DFT results

Sc₃HfC₂ (space group No. 164)
functional: r²SCAN
lowest optical vibration at Γ: 18 cm⁻¹
highest vibration at Γ, without the longitudinal shift: 654 cm⁻¹